{"formula": "amorphous SnSeS (atomic ratio Sn:Se:S = 7:74:19)", "xc": "r²SCAN", "remark": "a learned potential made the glass", "static dielectric constant": 7.706}
{"formula": "amorphous Nb36Ti36Ta28 oxide", "xc": "r²SCAN", "remark": "a learned potential made the glass", "static dielectric constant": 23.092}
{"formula": "amorphous Ti46Ta34Al20 oxide", "xc": "r²SCAN", "remark": "a learned potential made the glass", "static dielectric constant": 19.193}
{"formula": "amorphous Al–Si–B–O–N (32.1 at.% Al, 8.2 at.% Si, 3 at.% B, 31.7 at.% O and 24.9 at.% N)", "xc": "r²SCAN", "remark": "a learned potential made the glass", "static dielectric constant": 9.324}